Simulation summary

When a (11-20)-oriented Ga2AsSb surface (space group P3m1, no. 156) (8.3 Å film) is calculated with r2SCAN, the ionization potential (IP) is 5.16 eV.
When InNaTe2 (space group I4/mcm, no. 140) is calculated with PBEsol+D3(BJ) (remark: doubtful: it includes the strain energy of another functional's geometry), the formation energy is -0.57 eV/atom.